Simulation summary

crystal  symmetry  functional  result  experimental value
Ti₂BiNaO₆  P4mm  GW (G0W0 from PBE)  calculated smallest direct gap 4.088 eV  Na0.5Bi0.5TiO3 (alloy, R3c): optical gap 3.03 eV (ceramic, direct-gap Tauc extrapolation, UV-visible Tauc plot)
Mn₃MgTe₄  P4̄m2  LDA  maximum site-projected spin moment 4.462 μ_B  -
Hf₂CaPbO₆  I4̄2m  optB86b-vdW  harmonic average of the effective mass of holes over crystal directions 1.367 m_e  -
AgSb2  P21/c  PBEsol  incompressibility 50 GPa  -